DFT results

the gas-phase ion-pair formation e⁻ + CF3OCH3 → CF3OCH2⁺ + H⁻ + e⁻, parent molecule: methyl trifluoromethyl ether; CCSD(T)//ωB97X-D3(BJ) (remark: not checked against measurements); 0 K thermochemical threshold energy: 11.65 eV